First-principles data

Task: estimate the DFT-PBE result for FePtNi2 in P-6m2 (+1.2% uniaxial strain along [1-100]).
Answer: unit-cell edge length a 2.657 angstrom, unit-cell parameter c 8.362 angstrom, density 12.06 g/cm³, mean distance to the closest neighbouring atom 2.515 angstrom, minimum first-shell distance around Fe 2.479 angstrom and maximum distance from Fe to its first-shell neighbors 2.657 angstrom